Computed values

Task: estimate the r²SCAN result for Ca2TiGeO6 (space group I4/m).
Answer: optical transition energy (median) 8.068 eV

Task: estimate the HSE06+BSE result for tetragonal SbGaO2Se (space group P4mm, no. 99) (ε_biax = -0.75% in the (001) plane).
Answer: optical transition energy (median) 4.723 eV

Q: What does Hartree-Fock give for InGa3AsSb3 (space group Amm2) (on the lattice of InAl3AsSb3) (remark: doubtful)?
A: The optical transition energy (median) is 9.473 eV.

Q: What does r²SCAN give for monoclinic TiGa4O8 (space group C2/m, no. 12) (shear strain of +1.5% between the [001] and [010] directions)?
A: The optical transition energy (median) is 8.465 eV, the elastic strain energy is 0.670 meV per atom and the shear stress is 1.270 GPa.